interstitial oxygen near the interface between amorphous Al2O3 and the underlying amorphous InGaZn4O7, 2.3 Å inside a-Al2O3 from interface 2, Al coordination number 3 (q = 0) and 3 (q = -2)
functional: hybrid DFT (HSE06)
remark: one site in one model; the defect moves or rebonds away from this site
net spin moment, q = -1: 1 μB
shortest bond length of the O atom, to Al, charge state -1: 1.736 Å
IAO charge of the O atom, charge state -1: -0.91 e
highest Hirshfeld atomic spin density, on O, q = -1: 0.62 μB

silicon dangling bond (three carbon neighbors) with added fluorine near the interface between SiO2 and the (11-20) face of 4H-SiC, 0.8 Å on the 4H-SiC side of interface 1
functional: hybrid DFT (HSE06)
remark: one site in one model
net spin moment, q = 0: 0.00 μB
shortest bond length of the F atom, to Si, charge state 0: 1.587 Å
IAO charge of the F atom, charge state 0: -0.52 e

one N2 molecule on free-standing pristine monolayer 1H-MoS2, in its physisorption well
functional: r2SCAN+rVV10
net spin moment: 0.00 μB

nitrogen vacancy (V_N) close to the interface between amorphous Al2O3 and amorphous Si3N4, z = 0.2 Å into a-Si3N4 (z = 0 at interface 2), bonding neighbors: 2 Al, 2 Si
functional: hybrid DFT (HSE06)
remark: one site in one model; the defect moves or rebonds away from this site
net spin moment, q = +3: 0.00 μB
shortest distance between neighbouring atoms across the vacancy, Si-Al, charge state +3: 2.62 Å

one F atom on ML h-BN (freestanding, no defects), TS geometry for crossing the membrane
functional: RPBE-D3(0) on r2SCAN+rVV10 geometries
remark: bonds of the sheet break open
net spin moment: 1 μB

near-interfacial V_O defect with one H atom added, a-Al2O3 on a-SiO2, 0.6 Å from interface 1 on the amorphous Al2O3 side
functional: hybrid DFT (HSE06)
remark: one site in one model; the passivant doesn't stay bonded at the defect; its depth differs with its charge
net spin moment, q = +3: 0.00 μB
shortest bond length of the H atom, to O, charge state +3: 0.978 Å
IAO charge of the H atom, charge state +3: 0.41 e

vacancy of W in free-standing monolayer WSSe (Janus 2H)
functional: hybrid DFT (HSE06)
remark: the spin is unsure; may be a broken-symmetry spin state; such sites, shapes and spins missed their lab check
total spin magnetization for charge state -2: 0.0 μB

O vacancy–H complex near the amorphous Al2O3/bixbyite In2O3(001) interface, 1.9 Å from interface 1 on the amorphous Al2O3 side
functional: hybrid DFT (HSE06)
remark: one site in one model; the passivant doesn't stay bonded at the defect; its depth differs with its charge
net spin moment, q = +3: 0.00 μB
shortest bond length of the H atom, to O, charge state +3: 0.969 Å
IAO charge of the H atom, charge state +3: 0.40 e

interstitial H near the interface of Si3N4 on the polar faces of Al0.25Ga0.75N, 1.2 Å into the Al0.25Ga0.75N from interface 1, the metal face, (0001), of Al0.25Ga0.75N against Si3N4, bonded to 1 N at charge +1, bonded to 2 Al + 1 Ga at charge -1
functional: hybrid DFT (HSE06)
remark: one site in one model
net spin moment, q = +1: 0.00 μB
shortest bond length of the H atom, to N, charge state +1: 1.01 Å
IAO charge of the H atom, charge state +1: 0.26 e

near-interface hydrogen interstitial in HfO2/SiO2/strained Si0.75Ge0.25(001) (lattice-matched in plane to Si), 1.6 Å into the amorphous SiO2 from interface 1, the upper (001) face of Si0.75Ge0.25 against SiO2, bonded to 1 O at charge +1, bonded to 1 Si at charge -1
functional: hybrid DFT (HSE06)
remark: one site in one model; its depth differs with its charge
net spin moment, q = +1: 0.00 μB
shortest bond length of the H atom, to O, charge state +1: 0.972 Å
IAO charge of the H atom, charge state +1: 0.45 e

an O vacancy with added 2 H near the interface of amorphous HfO2 on amorphous In3GaZn2O8, 0.5 Å into the amorphous In3GaZn2O8 from interface 1
functional: hybrid DFT (HSE06)
remark: one site in one model; the passivant doesn't stay bonded at the defect
net spin moment, q = +4: 0.00 μB

an O vacancy near the interface of monoclinic HfO2(001) on amorphous SiO2, 1.7 Å into the monoclinic HfO2 from interface 2, at a site bonded to 3 Hf
functional: hybrid DFT (HSE06)
remark: one site in one model
net spin moment, q = -2: 0.00 μB
smallest Hf-Hf interatomic distance across the vacant site (charge state -2): 3.10 Å

O vacancy with 2 N in place of 2 O beside it near the interface of amorphous SiO2 on amorphous InGaZnO4, 1.3 Å from interface 1 on the amorphous InGaZnO4 side
functional: hybrid DFT (HSE06)
remark: one site in one model
net spin moment, q = +1: 1 μB
highest Hirshfeld atomic spin density, on N, q = +1: 0.75 μB

free-standing 1T-HfS2 monolayer with I at the S site
functional: hybrid DFT (HSE06)
remark: a carrier spreads over the cell; such sites, shapes and spins missed their lab check
total spin magnetization for charge state 0: 1 μB
distance from I to the nearest Hf atom, charge state q = 0: 3.04 Å
Bader charge of the I atom in charge state 0: -0.56 e

O vacancy with 2 N in place of 2 O beside it near the interface of amorphous Al2O3 on amorphous InGaZnO4, 1.5 Å from interface 1 on the amorphous InGaZnO4 side
functional: hybrid DFT (HSE06)
remark: one site in one model
net spin moment, q = +2: 0.00 μB

near-interfacial oxygen vacancy in the Al2O3/Al0.25Ga0.75N(0001) system, interface 2, Al0.25Ga0.75N (000-1) (N face)/amorphous Al2O3, d = 1.7 Å into the Al2O3, site bonded to 3 Al atoms
functional: hybrid DFT (HSE06)
remark: one site in one model
net spin moment, q = +1: 1 μB
smallest Al-Al interatomic distance across the vacant site (charge state +1): 3.38 Å
highest Hirshfeld atomic spin density, on Al, q = +1: 0.29 μB

Si dangling bond (backed by three Si) near the interface of HfO2/SiO2 on Si(001) (model 2), 0.6 Å from the bottom SiO2/Si(001) interface (interface 4), on the Si side
functional: hybrid DFT (HSE06)
remark: one site in one model
net spin moment, q = 0: 1 μB
Si–Si bond length, the shortest bond of the Si atom, in charge state 0: 2.337 Å
IAO charge of the Si atom, charge state 0: -0.03 e
highest Hirshfeld atomic spin density, on Si, q = 0: 0.58 μB

one Ne atom on free-standing pristine monolayer h-BN, at the transition state for passing through
functional: r2SCAN+rVV10
remark: bonds of the sheet break open
net spin moment: 0.00 μB

hydrogen interstitial (H_i) in the vicinity of the Si(001)–SiO2 interface (structural model 2), 0.1 Å on the Si side of interface 2, coordinated by 2 Si at charge +1 and by 1 Si at charge -1
functional: hybrid DFT (HSE06)
remark: one site in one model
net spin moment, q = +1: 0.00 μB
shortest bond length of the H atom, to Si, charge state +1: 1.658 Å
IAO charge of the H atom, charge state +1: -0.17 e

substitutional defect Y_W in an unsupported 2H-WS2 sheet one monolayer thick
functional: hybrid DFT (HSE06)
remark: may be a broken-symmetry spin state; such sites, shapes and spins missed their lab check
total spin magnetization for charge state -1: 0.0 μB

an O vacancy with added N near the interface of amorphous HfO2 on amorphous InGaZn4O7, 0.6 Å into the amorphous InGaZn4O7 from interface 1
functional: hybrid DFT (HSE06)
remark: one site in one model
net spin moment, q = -1: 0.00 μB
shortest bond length of the N atom, to Ga, charge state -1: 1.87 Å
IAO charge of the N atom, charge state -1: -1.27 e

O vacancy decorated with 2 F atoms near the amorphous HfO2/amorphous In2O3 interface, 2.4 Å from interface 1 on the amorphous In2O3 side
functional: hybrid DFT (HSE06)
remark: one site in one model
net spin moment, q = 0: 0.00 μB

free-standing single layer of 1T-HfSe2 with one adsorbed antimony atom
functional: hybrid DFT (HSE06)
remark: such sites, shapes and spins missed their lab check
total spin magnetization for charge state +2: 1 μB
distance from Sb to the nearest Se atom, charge state q = +2: 2.59 Å
Sb atom height h relative to the outer atomic plane of the sheet at charge +2: 1.78 Å
Bader charge of the Sb atom in charge state +2: 0.89 e
total spin magnetization for charge state +1: 0.0 μB
distance from Sb to the nearest Se atom, charge state q = +1: 2.60 Å

H_i close to the Si(001)–Si4O5N2 boundary, 0.5 Å into Si from interface 2, 1 N bond(s) at q = +1, 1 Si bond(s) at q = -1
functional: hybrid DFT (HSE06)
remark: one site in one model
net spin moment, q = -1: 0.00 μB
shortest bond length of the H atom, to Si, charge state -1: 1.62 Å
IAO charge of the H atom, charge state -1: -0.25 e

Ga vacancy near the interface of Al2O3 on GaN(0001), 1.6 Å deep in GaN from interface 2, the N-polar (000-1) face of GaN in contact with Al2O3, 4-fold N coordinated
functional: hybrid DFT (HSE06)
remark: one site in one model; the defect moves or rebonds away from this site
net spin moment, q = +2: 1 μB
smallest N-N interatomic distance across the vacant site (charge state +2): 1.42 Å
highest Hirshfeld atomic spin density, on N, q = +2: 0.58 μB

free-standing single layer of 1T-ZrS2 with one adsorbed oxygen atom
functional: hybrid DFT (HSE06)
remark: the same atoms are lower as another defect; such sites, shapes and spins missed their lab check
total spin magnetization for charge state +2: 0.0 μB
distance from O to the nearest S atom, charge state q = +2: 1.64 Å
O atom height h relative to the outer atomic plane of the sheet at charge +2: 0.34 Å
Bader charge of the O atom in charge state +2: -1.15 e
total spin magnetization for charge state +1: 1 μB
distance from O to the nearest S atom, charge state q = +1: 1.56 Å

missing oxygen atom near the interface of o-Hf0.5Zr0.5O2(100) on a-SiO2, 2-coordinated site (all Si) in amorphous SiO2, 3.0 Å away from interface 1
functional: hybrid DFT (HSE06)
remark: one site in one model
net spin moment, q = +2: 0.00 μB
smallest Si-Si interatomic distance across the vacant site (charge state +2): 4.66 Å

Si dangling-bond center (•Si≡N3) with its Si replaced by B near the interface between SiO2 and the underlying Si3N4, 2.0 Å from interface 1 on the amorphous Si3N4 side
functional: hybrid DFT (HSE06)
remark: one site in one model
net spin moment, q = 0: 0.00 μB
shortest bond length of the B atom, to N, charge state 0: 1.433 Å
IAO charge of the B atom, charge state 0: 0.43 e

one Cl atom on free-standing monolayer h-BN with a divacancy, TS geometry for crossing the membrane
functional: RPBE-D3(0) on r2SCAN+rVV10 geometries
remark: bonds of the sheet break open
net spin moment: 1 μB

substitutional defect N_Se in an unsupported 2H-WSe2 sheet one monolayer thick
functional: hybrid DFT (HSE06)
remark: such sites, shapes and spins missed their lab check
total spin magnetization for charge state -1: 0.0 μB
distance from N to the nearest W atom, charge state q = -1: 2.00 Å
Bader charge of the N atom in charge state -1: -1.34 e

dangling bond on twofold Si-coordinated N with H added near the Si3N4/Si(001) interface, 3.4 Å from interface 1 on the amorphous Si3N4 side
functional: hybrid DFT (HSE06)
remark: one site in one model
net spin moment, q = 0: 0.00 μB

an O vacancy near the interface of amorphous HfO2 on amorphous InGa3Zn2O8, 6.3 Å into the amorphous InGa3Zn2O8 from interface 1, at a site bonded to 2 Ga + 1 In
functional: hybrid DFT (HSE06)
remark: one site in one model
net spin moment, q = 0: 0.00 μB
smallest Ga-Ga interatomic distance across the vacant site (charge state 0): 2.42 Å